Computed values

Within r2SCAN+U, Fe8MoO3(PO4)(P2O7)3 (space group P1) is found to have a shear modulus of 43 GPa and a Young's modulus E of 115 GPa.

Within r2SCAN+rVV10, Mg12Zn3TcTe16 (space group No. 217) is found to have a shear modulus of 14 GPa and a Young's modulus E of 38 GPa.

Sn7Ge9O24 (space group No. 146) was studied in r²SCAN, where its shear modulus equals 27 GPa and its Young's modulus E equals 65 GPa.

Within r²SCAN, Hf2OsSi2 (space group No. 127) is found to have a shear modulus of 101 GPa and a Young's modulus E of 259 GPa.

Within r²SCAN, SnGe4Si3 (space group No. 215) is found to have a shear modulus of 54 GPa and a Young's modulus E of 131 GPa.

Within r²SCAN, hafnium silicon telluride (HfSiTe) (space group No. 129) is found to have a shear modulus of 34 GPa and a Young's modulus E of 79 GPa.

SrCa2Al2N4 (space group No. 5) was studied in r²SCAN, where its shear modulus equals 68 GPa and its Young's modulus E equals 171 GPa.

Within r²SCAN, K6Sc7Zr14O14N14 (space group No. 146) is found to have a shear modulus of 87 GPa and a Young's modulus E of 219 GPa.

NaLiNi3Ga5 (space group No. 129) was studied in r2SCAN+rVV10, where its shear modulus equals 39 GPa and its Young's modulus E equals 101 GPa.

Within r²SCAN, TiMo2 (space group No. 164) is found to have a shear modulus of 53 GPa and a Young's modulus E of 146 GPa.

Li5Ta6Se12 (space group No. 58) was studied in r²SCAN, where its shear modulus equals 48 GPa and its Young's modulus E equals 117 GPa.

Zr2VAl3 (space group No. 63) was studied in r²SCAN, where its shear modulus equals 91 GPa and its Young's modulus E equals 218 GPa.